Formula; Symmetry; Functional; Result
Ti2VSb; P42/mmc; DFT (r2SCAN); average spin moment per V atom including induced moments 1.87 μ_B
B2CCo2Pr; I4/mmm; DFT (r2SCAN); average spin moment per Co atom including induced moments 0.94 μ_B
SrAg3Mn4O12; Im-3; DFT (r2SCAN); average spin moment per Mn atom including induced moments 3.42 μ_B
Y2Fe3Al14; P63/mmc; DFT (r2SCAN); average spin moment per Fe atom including induced moments 0.27 μ_B
Ba2YFeO5; Cmc21; DFT (r2SCAN); average spin moment per Fe atom including induced moments 4.84 μ_B
natrochalcite-type Cu2H3O10RbSe2; -; r2SCAN+U; average spin moment per Cu atom including induced moments 1 μ_B
AsCsMn; P4/nmm; DFT (r2SCAN); average spin moment per Mn atom including induced moments 4.66 μ_B
Ti3Mn3SiAs2; P-62m; DFT (r2SCAN); average spin moment per Mn atom including induced moments 2.55 μ_B